With DFT (PBEsol), we obtain for intermetallic SrLa2Cu (space group P4mm, tetragonal) an orientation-averaged ρλ product of 17.09 10⁻¹⁶ Ω m², a product of resistivity and electron mean free path in the ab plane of 15.78 10⁻¹⁶ Ω m², a ρλ along the c-axis of 20.51 10⁻¹⁶ Ω m², a VRH Poisson's ratio of 0.241, a polycrystalline longitudinal sound velocity of 2.973 km/s and a vt (polycrystal) of 1.736 km/s.